Calculated properties

When Sr(Hf)–C(O) in baddeleyite-type hafnium(IV) oxide (charge -2, on the O site with 3 Hf at 2.04 to 2.14 Å, atom: C with 1 O at 1.61 Å, 3 Hf at 2.08 to 2.39 Å and 1 Sr at 2.63 Å, part of the defect) is calculated with PBEsol ΔSCF on r2SCAN geometries (remark: such values missed their lab check), the C 1s core-level shift with respect to the carbon interstitial in the +4 charge state is -9.48 eV.